{"formula": "Ta3MoW4B4", "sg": "Amm2", "xc": "r2SCAN+SOC", "DOS near E_F (about ±0.4 eV) [states/eV per atom]": 0.360}
{"formula": "Cu8Si (101) surface", "sg": "I4/mmm", "case": "film 13.1 angstroms in thickness", "xc": "r2SCAN meta-GGA", "⟨d_NN⟩ [Å]": 2.450, "distance between the top and bottom atomic planes of the slab [Å]": 11.73, "shortest nearest-neighbor distance [Å]": 2.376}